- low-density amorphous InGaZnO₄ (5.53 g/cm³), O atom (bonded to 2 Ga and 2 Zn; 2.82 Å from the defect) at interstitial H (charge -1; as a hydroxyl; nearest metals Ga at 2.4 Å, Ga at 2.5 Å, Zn at 2.5 Å, Zn at 2.7 Å and In at 2.9 Å): LAK on r²SCAN geometries (remark: such values missed their lab check; a learned potential made the glass; metals trap two of the electrons, and in HSE06 such forms are almost never as stable as charge +1; includes a lasting rearrangement of the glass; the sign means little, as η is near 1) quadrupole coupling C_Q of ¹⁷O -2.20 MHz